Calculations on the tetragonal CdSbP (001) surface (P41212, #92) with DFT-r2SCAN yield an ionisation energy of 4.48 eV.
Calculations on orthorhombic CsSnBi (Cmc21, #36) with DFT-HSE06 yield a calculated smallest valence-to-conduction band separation at the same k-point of 0.40 eV and a calculated energy gap including spin-orbit interaction of 0.06 eV.
With DFT-r2SCAN, we obtain for TbZnSn (P63/mmc) a theoretical density of 8.21 g/cm3, an energy relative to the most stable decomposition products of -69 meV atom⁻¹ and a total DOS at the Fermi energy of 0.15 per eV per atom.
Calculations on orthorhombic Nb2MnCo2NiSb3 (Imm2, #44) with DFT-r2SCAN yield a theoretical density of 8.30 g/cm3, an energy relative to the most stable decomposition products of 51 meV atom⁻¹, an energy of cohesion of 4.52 eV atom⁻¹ and a total DOS at the Fermi energy of 0.58 per eV per atom.
With DFT-r2SCAN, we obtain for orthorhombic VRuRh6Ir (Fmm2, #42) a mean atomic volume of 13.7 Å3/atom.
Calculations on cubic Ir3Ge7 (Im-3m, #229) with DFT-r2SCAN yield a theoretical density of 10.93 g/cm3, an energy relative to the most stable decomposition products of 10 meV atom⁻¹, an energy of cohesion of 5.08 eV atom⁻¹ and a total DOS at the Fermi energy of 0.07 per eV per atom.
With DFT-r2SCAN, we obtain for hexagonal WO3 (P6, #168) a calculated E_gap of 2.66 eV. Measurements on WO3 (monoclinic, P21/c) find a band gap of 2.8 eV.
With DFT-r2SCAN, we obtain for the monoclinic Ag2InAlTe4 (110) surface (Pc, #7) (remark: may be polar) a surface energy of 0.31 J/m2.
With r2SCAN+rVV10, we obtain for monoclinic CaGe2O5 a formation energy per atom of -2.35 eV atom⁻¹.
Calculations on trigonal CsLi2Tl2ScF8 (P-3m1, #164) with DFT-r2SCAN yield a theoretical density of 5.39 g/cm3, an energy relative to the most stable decomposition products of 39 meV atom⁻¹ and an energy of cohesion of 4.45 eV atom⁻¹.
Calculations on monoclinic MgNi2O4 (P2/m, #10) with r2SCAN+U yield a G of 92 GPa and an E of 229 GPa.
Calculations on trigonal SrBe15O16 (P3, #143) with DFT-r2SCAN yield a mean atomic volume of 7.9 Å3/atom.
Calculations on tetragonal HfTaWB2 (P4/mbm, #127) with DFT-r2SCAN yield a theoretical density of 14.77 g/cm3, an energy relative to the most stable decomposition products of 24 meV atom⁻¹, an energy of cohesion of 7.63 eV atom⁻¹ and a total DOS at the Fermi energy of 0.23 per eV per atom.
Calculations on orthorhombic ordered Mg0.5Cd0.5Sb2 (C2221, #20) with strained cells' stresses (r2SCAN+rVV10) yield a longitudinal elastic constant supplied to AMSET of 63 GPa.
With DFT-r2SCAN, we obtain for the cubic Fe2NiSi (111) surface (Fm-3m, #225) a work function φ of 4.21 eV.
With DFT-r2SCAN, we obtain for the tetragonal CaCo4 (105) surface (I4/mmm, #139) a surface energy of 1.65 J/m2.